LiHfPtAl (F-43m) | MACE-MPA-0 (machine-learned potential) (remark: without LO-TO splitting) | ω_max(Γ) 432 cm-1
Rb2MgI4 (I4/mmm, No. 139), constrained to the Cs2MgI4 lattice | r2SCAN meta-GGA (remark: without LO-TO splitting) | ω_max(Γ) 157 cm-1